tetragonal CaPtN (space group No. 131) (+4.5% (110) biaxial strain) was studied in r2SCAN meta-GGA, where its lattice constant a equals 3.788 Å, its lattice constant c equals 7.370 Å, its density equals 7.857 g/cm³, its mean distance to the nearest neighbour equals 2.143 Å, its shortest distance from N to its first shell of neighbours equals 1.894 Å and its longest distance from N to its first shell of neighbours equals 1.894 Å. monoclinic BaNbP<sub>2</sub>O<sub>8</sub> (space group No. 12) was studied in DFT (PBEsol), where its lowest optical phonon at the zone centre (negative if imaginary) equals 49.14 cm⁻¹. Within DFT (PBEsol), tetragonal Fe<sub>6</sub>SbSi (space group No. 123) is found to have a transverse speed of sound in a polycrystal of 2.980 km/s and an elastic Debye temperature of 439.4 K. Within r2SCAN meta-GGA, tetragonal CuTe (cupric telluride) (space group No. 136) (remark: without LO-TO splitting) is found to have a highest zone-center phonon frequency of 207 cm-1.